Compound	Space group	Case	Functional	Remark	Result
interstitial C near the SiO2/4H-SiC interfaces on both polar faces	-	2.1 Å into the amorphous SiO2 from interface 1, the Si face, (0001), of 4H-SiC against SiO2, bonded to 1 O at charge +2, bonded to 1 H + 1 O + 1 Si at charge -1	HSE06 hybrid DFT	one site in one model; the defect moves or rebonds away from this site	net magnetic moment (spin only) in charge state 0 0.00 μ_B; C–H bond length, the shortest bond of the C atom, in charge state 0 1.092 Å; IAO partial charge on C (charge state 0) -0.02 e
interfacial Zr in the Cu(111)/two-layer graphene coincidence supercell	-	area per solute 0.66 nm², commensurate at 12:13 surface cells, twist angle of 16.1°, in-plane strains of -1.5% and -1.5% in the graphene	rev-vdW-DF2	the same calculation in r2SCAN missed its lab check; an idealized interface, with no sites tried inside the graphene	Δ(2γ_int) per solute atom in the Rice-Wang model, solute on the Cu fracture surface (negative = embrittling) 0.74 eV
amorphous form of InGaZnO4	-	In atom (with a share of the trapped electrons; neighbours O at 2.08, 2.17 and 2.26 Å; nearest metal Ga at 2.64 Å; 1.57 Å from the defect) at an O vacancy holding one H (charge -1; as H on metal; the missing O was bonded to 1 In, 1 Ga and 1 Zn; nearest metals In at 1.6 Å, Ga at 1.7 Å, Zn at 2.5 Å, Zn at 2.7 Å and Ga at 3.7 Å)	HSE06 ΔSCF on r2SCAN geometries	not checked against measurements; a learned potential made the glass; metals trap two of the electrons, and in HSE06 such forms are almost never as stable as charge +1; without the cell's charged background, about 0.2 eV higher per unit of positive charge	In 3d BE shift vs. mean In BE of the defect-free film -0.09 eV
the reaction SiO* → O* + Si* on Mo/Si-terminated tetragonal MoSi2(110)	-	-	harmonic transition-state theory on rev-vdW-DF2	this method missed its lab check on barriers	base-10 logarithm of the forward reaction rate constant in s⁻¹ at 200 °C 9.8; base-10 logarithm of the forward reaction rate constant in s⁻¹ at 300 °C 10.4; base-10 logarithm of the forward reaction rate constant in s⁻¹ at 400 °C 10.7; log10 kb (s⁻¹ per site, unit coverages) at 300 °C 6.1; log10 of the reactive sticking probability at 300 °C 0.0
gas-phase ion-pair dissociation e⁻ + SbO2 → SbO⁺ + O⁻ + e⁻	-	-	ωB97M-V//ωB97X-D3(BJ)	not checked against measurements	0 K thermochemical limit for the reaction 9.68 eV
Al2O3 on the cation-terminated In0.5Ga0.5As(001) surface	-	O atom (bonded to 3 Al at 1.75 to 1.98 Å; 2.6 Å from the defect's centre; 5.8 Å into the amorphous Al2O3 from the interface) at an O vacancy (charge 0; 4.5 Å into the amorphous Al2O3 from the interface) in a stack	r2SCAN ΔSCF on HSE06 geometries	atoms' shifts narrowly missed their lab check; one small model of the interface; the alloy is an ordered stand-in	O 1s chemical shift from the average binding energy in the bulk-like region of the amorphous Al2O3 in the absence of the defect -0.40 eV
HF adsorbate on the clean (111) surface of nickel	-	adsorbed without dissociation, 1.20/nm²	r2SCAN+rVV10	this method missed its lab check	electronic adsorption energy ΔE_ads, exothermic negative -0.26 eV
β-Si3N4	P63/m, No. 176	Ge_{N}, charge 0, spin 1/2, on the N site with 3 Si at a mean 1.73 Å, about C3h symmetry, nucleus: N with 3 Si at 1.71 to 1.74 Å, 3.04 Å from the atom with the most spin, mean of 6 alike	HSE06 hybrid DFT	this charge is never the stable one	p contribution to the site's PAW-sphere spin magnetisation 0.008 electrons